crystal, case, method, remark, result
hydroxylated bixbyite In₂O₃(111) surface with a bridging OH density of 3.4 nm⁻², "reaction O-H* + InCl3 → O-InCl2* + HCl (first ligand exchange), 1.78 nm² simulation cell", r²SCAN+rVV10, -, In-O bond length of the newly formed bond in the product 2.14 angstrom
amorphous InGaZnO₄ surface with 6.9 OH groups per square nanometer, "reaction O-H* + InEt3 → O-InEt2* + C2H6 (first ligand exchange), computational cell spanning 1.16 nm^2", r²SCAN+rVV10, one patch of a glass that a learned potential made, length of the newly formed In–O bond in the product 2.16 angstrom